Calculated properties

| compound | space group | theory | energy of formation [eV/atom] |
|---|---|---|---|
| TaSeS | P3m1 | vdW-DF3-opt2 | -0.95 |